## gaseous MnCp(CO)(CNMe)⁻, doublet, anion of: carbonyl(cyclopentadienyl)(methyl isocyanide)manganese
ωB97X-D3(BJ) results
Hirshfeld spin population on the carbonyl ligand: -0.17
Hirshfeld spin population on the methyl isocyanide ligand: -0.36